Calculated properties

crystal  case  functional  remark  electric quadrupole coupling constant C_Q of the O-17 nucleus [MHz]  electric field gradient asymmetry parameter
InGaZnO<sub>4</sub> (amorphous)  O atom (bonded to 1 In, 1 Ga and 1 Zn; 3.88 Å from the defect) at an O vacancy holding one H (charge +1; as H on metal; the missing O was bonded to 2 In, 1 Ga and 1 Zn; nearest metals In at 2.0 Å, Zn at 2.1 Å, Ga at 2.2 Å, In at 2.8 Å and Zn at 3.2 Å)  r2SCAN meta-GGA  such values missed their lab check; a learned potential made the glass  5.49  0.64
amorphous oxide with a metal composition of In:Ga:Zn = 1:1:4  O atom (bonded to 4 Zn; 2.90 Å from the defect) at an O vacancy holding one H (charge -1; as H on metal; the missing O was bonded to 4 Zn; nearest metals Zn at 1.9 Å, Zn at 2.1 Å, Zn at 2.1 Å, Zn at 2.8 Å and Zn at 3.0 Å)  r2SCAN meta-GGA  such values missed their lab check; a learned potential made the glass; it may ionize in a larger cell; metals trap two of the electrons, and in HSE06 such forms are almost never as stable as charge +1  0.64  0.40